Simulation summary

## orthorhombic Pt₃V₁₂As [Pmmm], neutral vanadium-site vacancy (site 4 of 5), calculated in a cell of 32 atoms
HISS results
electronic density of states near the Fermi level (within about 0.4 eV): 0.548 states/eV per atom

## MnGaGe [P4/nmm], Re substituting for Mn, 1 in 8
DFT-r2SCAN results
substitutional energy: 0.5 eV

## In6Sn [R-3]
DFT-r2SCAN results
calculated Eg: 0.0 eV

## monoclinic CsH₄AlO₂F₄ [C2/c], neutral native Al interstitial, calculated in a cell of 24 atoms
DFT-PBEsol results
remark: doubtful: differences from other cells or methods may come from unequal k-meshes, smearings or other settings
maximum spin magnetic moment on a single atom: 0.073 μ_B

## orthorhombic MgNa₂Cl₂Br₂ [Cmmm]
PET-OMat-S (machine-learned potential) results
V/N: 27 Å^3/atom

## HfRuGa [P-62m], (10-10) surface, 12.1 Å film
TASK results
E_vac − EF: 4.1 eV

## SbSI [C2/m], Br substituting for I, 1 in 12
rVV10 results
substitutional energy: -0.2 eV

## hexagonal PbS [P6₃/mmc], (112̄0) surface, slab thickness = 8.1 Å
DFT-PBEsol results
ionization potential: 4.5 eV
measured: PbS (Fm-3m): ionisation energy 5 eV (photoemission threshold)

## trigonal SnHgS [P3m1], (112̄0) surface, slab thickness = 5.9 Å
HSE12 results
remark: doubtful: it includes the strain energy of another functional's geometry
surface energy σ: 0.0 J m-2

## triclinic Pt₃BSi₈P₆ [P1], dopant pair: middle
DFT-r2SCAN results
E_int of the pair (< 0 for attraction): 0.240 eV

## BaLu2O4 [Fd-3m]
DFT-r2SCAN results
formation energy per atom: -3.5 eV/atom

## beta-HgS [F-43m], Pb substituting for Hg, 1 in 16
DFT-r2SCAN results
lattice parameter a: 5.965 Å
average distance from the dopant site to its 4 nearest neighbors: 2.810 Å
change in cell volume per atom: 1.879 %